Q: What does DFT (PBEsol) give for a Si adatom on bare MgO(100) (remark: the same calculation in r2SCAN+rVV10 missed its lab check on barriers; assumes that the spin changes freely along the path)?
A: The hopping diffusion barrier in the easiest direction is 0.702 eV.

Q: What does rev-vdW-DF2 give for a lone Zn adatom on the bare (001) facet of tetragonal W₂N (isotypic with β-Mo₂N) (remark: the same calculation in r2SCAN+rVV10 missed its lab check on barriers; a lower route may have been missed; the surface is metastable, as it has a lower form)?
A: The hopping diffusion barrier in the easiest direction is 0.763 eV and the hopping diffusion barrier in the second easiest direction is 0.791 eV.

Q: What does rev-vdW-DF2 give for a Fe adatom on bare NiAl(110) (remark: the same calculation in r2SCAN+rVV10 missed its lab check on barriers)?
A: The hopping diffusion barrier in the easiest direction is 0.479 eV and the hopping diffusion barrier in the second easiest direction is 0.495 eV.

Q: What does DFT (PBEsol) give for one Pt adatom on the Ta(110) surface biaxially compressed by 1.5% (remark: not checked against measurements)?
A: The hopping diffusion barrier in the easiest direction is 0.649 eV.

Task: estimate the r2SCAN+rVV10 result for an isolated Au adatom on Os(0001) (remark: this method missed its lab check on barriers).
Answer: hopping diffusion barrier in the easiest direction 0.131 eV

Task: estimate the rev-vdW-DF2 result for an isolated Al adatom on monolayer WS₂ under 3% biaxial tensile strain (remark: the same calculation in r2SCAN+rVV10 missed its lab check on barriers).
Answer: hopping diffusion barrier in the easiest direction 0.246 eV

Task: estimate the HSE06//r2SCAN+rVV10 result for a single Re adatom on monolayer MoTe2 (remark: the same calculation in r2SCAN+rVV10 missed its lab check on barriers; the adatom is metastable, as it's lower once it enters or rearranges the surface; it may sink or react before it hops; assumes that the spin changes freely along the path).
Answer: hopping diffusion barrier in the easiest direction 0.493 eV

Task: estimate the r2SCAN+rVV10 result for an isolated N adatom on Pt(100) (remark: this method missed its lab check on barriers).
Answer: hopping diffusion barrier in the easiest direction 0.325 eV

Task: estimate the RPBE result for a single nickel adatom on Ni(111) under a 3% biaxial tensile strain (remark: not checked against measurements).
Answer: hopping diffusion barrier in the easiest direction 0.095 eV

Q: What does r2SCAN+rVV10 give for an isolated B adatom on Rh(111) (remark: this method missed its lab check on barriers; the slab's magnetism may be an artefact)?
A: The hopping diffusion barrier in the easiest direction is 0.495 eV.

Task: estimate the DFT (PBEsol) result for an isolated Fe adatom on Zr(0001) (remark: the same calculation in r2SCAN+rVV10 missed its lab check on barriers; the adatom is metastable, as it's lower once it enters or rearranges the surface; functionals disagree on its spin).
Answer: hopping diffusion barrier in the easiest direction 0.438 eV

Task: estimate the rev-vdW-DF2 result for single-atom Au on H-saturated diamond(111) (one H per top-layer C) (remark: the same calculation in r2SCAN+rVV10 missed its lab check on barriers; a barrier under about 0.01 eV isn't resolved).
Answer: hopping diffusion barrier in the easiest direction 0.007 eV

Q: What does r2SCAN+rVV10 give for an isolated P adatom on Nb(110) (remark: this method missed its lab check on barriers)?
A: The hopping diffusion barrier in the easiest direction is 0.601 eV.

Task: estimate the r2SCAN+rVV10 result for a single Cr adatom on one-layer WSe₂ (remark: this method missed its lab check on barriers).
Answer: hopping diffusion barrier in the easiest direction 0.150 eV

Q: What does HSE06//r2SCAN+rVV10 give for a single Si adatom on Si(100)-(2×1), with one H on each dimer atom (remark: the same calculation in r2SCAN+rVV10 missed its lab check on barriers; the adatom is metastable, as it's lower once it enters or rearranges the surface; it may sink or react before it hops; it has partly or wholly broken a bond of the surface)?
A: The hopping diffusion barrier in the easiest direction is 1.084 eV and the hopping diffusion barrier in the second easiest direction is 1.295 eV.

Task: estimate the HSE06//r2SCAN+rVV10 result for a single Au adatom on monolayer h-BN under 1.5% of biaxial tension (remark: the same calculation in r2SCAN+rVV10 missed its lab check on barriers).
Answer: hopping diffusion barrier in the easiest direction 0.028 eV

Q: What does DFT (PBEsol) give for a single W adatom on Mo(110) with Pb in a quarter of its top layer (remark: not checked against measurements; the adatom is metastable, as it's lower once it enters or rearranges the surface; the added element's arrangement is assumed)?
A: The hopping diffusion barrier in the easiest direction is 1.910 eV and the barrier for exchange with a surface atom is 1.721 eV.

Q: What does DFT (PBEsol) give for the Al adatom on single-layer 1T-SnS₂ (remark: the same calculation in r2SCAN+rVV10 missed its lab check on barriers)?
A: The hopping diffusion barrier in the easiest direction is 1.245 eV.

Q: What does rev-vdW-DF2 give for one Al atom adsorbed on F-covered TiN(111) (1 ML F at the positions of the next N plane) (remark: the same calculation in r2SCAN+rVV10 missed its lab check on barriers; the adatom is metastable, as it's lower once it enters or rearranges the surface; an idealized termination)?
A: The hopping diffusion barrier in the easiest direction is 0.053 eV.

Q: What does rev-vdW-DF2 give for a single Bi adatom on bare ZrN(100) (remark: the same calculation in r2SCAN+rVV10 missed its lab check on barriers; the program warned about an electronic state)?
A: The hopping diffusion barrier in the easiest direction is 0.809 eV.

Task: estimate the RPBE result for an isolated Zn adatom on Au(100) (remark: the same calculation in r2SCAN+rVV10 missed its lab check on barriers).
Answer: hopping diffusion barrier in the easiest direction 0.475 eV and barrier for exchange with a surface atom 0.120 eV

Q: What does DFT (PBEsol) give for an isolated F adatom on Pd(100) (remark: the same calculation in r2SCAN+rVV10 missed its lab check on barriers)?
A: The hopping diffusion barrier in the easiest direction is 0.124 eV.

Task: estimate the RPBE result for a single Au adatom on Co(0001) under 1.5% of biaxial tension (remark: not checked against measurements).
Answer: hopping diffusion barrier in the easiest direction 0.079 eV

Task: estimate the DFT (PBEsol) result for an isolated Re adatom on Ti(0001) (remark: the same calculation in r2SCAN+rVV10 missed its lab check on barriers; the program warned about an electronic state).
Answer: hopping diffusion barrier in the easiest direction 0.284 eV

Q: What does rev-vdW-DF2 give for one palladium atom adsorbed on the bare (001) face of β-phase Mo₂N (remark: the same calculation in r2SCAN+rVV10 missed its lab check on barriers)?
A: The hopping diffusion barrier in the easiest direction is 1.315 eV and the hopping diffusion barrier in the second easiest direction is 1.334 eV.

Task: estimate the r2SCAN+rVV10 result for an isolated Co atom adsorbed on Ru(0001) covered by two pseudomorphic Ir overlayers (remark: not checked against measurements; the added element's arrangement is assumed).
Answer: hopping diffusion barrier in the easiest direction 0.190 eV

Task: estimate the DFT (PBEsol) result for an isolated Sb adatom on Re(0001) (remark: the same calculation in r2SCAN+rVV10 missed its lab check on barriers).
Answer: hopping diffusion barrier in the easiest direction 0.120 eV

Task: estimate the RPBE result for an adsorbed Cu monomer on Al(111) stretched biaxially by 1.5% (remark: not checked against measurements).
Answer: hopping diffusion barrier in the easiest direction 0.033 eV and barrier for exchange with a surface atom 0.374 eV

Q: What does r2SCAN+rVV10 give for a single Zr adatom on θ-TaN(0001), with a full layer of NH in the places of the next N (remark: this method missed its lab check on barriers; it has partly or wholly broken a bond of the surface; the program warned about an electronic state; the slab's magnetism may be an artefact; an idealized termination)?
A: The hopping diffusion barrier in the easiest direction is 1.556 eV.

Task: estimate the DFT (PBEsol) result for an isolated Ni adatom on V(110) (remark: the same calculation in r2SCAN+rVV10 missed its lab check on barriers).
Answer: hopping diffusion barrier in the easiest direction 0.332 eV

Task: estimate the rev-vdW-DF2 result for the F adatom on single-layer 1T-HfS₂ (remark: the same calculation in r2SCAN+rVV10 missed its lab check on barriers).
Answer: hopping diffusion barrier in the easiest direction 0.800 eV

Q: What does RPBE give for a single Ni adatom on Fe(100) (remark: the same calculation in r2SCAN+rVV10 missed its lab check on barriers)?
A: The hopping diffusion barrier in the easiest direction is 0.915 eV and the barrier for exchange with a surface atom is 0.809 eV.